Simulation summary

CuAgAl2STe3 (P1) by DFT-PBEsol => CBM effective mass 0.14 m_e
CsLi3Ta2Nb2S12 (C2/m) by DFT-r2SCAN (remark: doubtful: the gap is so narrow that the bands may be inverted) => CBM effective mass 0.11 m_e
MgPtO3 (R3c) by DFT-r2SCAN => CBM effective mass 1.71 m_e
Sn3Ge5Se8 (Cm) by DFT (LDA) => CBM effective mass 0.28 m_e
KFeGaH6 (C2) by v2-sregTM => CBM effective mass 1.31 m_e
ZrGeSSe3 (Cmc2_1) by r2SCAN+D3(BJ) (remark: doubtful) => CBM effective mass 0.52 m_e
LaAlO3 (Imma) by DFT-PBEsol => CBM effective mass 0.63 m_e
Mg2MnI6 (P-31m) by rVV10 (remark: doubtful) => CBM effective mass 1.84 m_e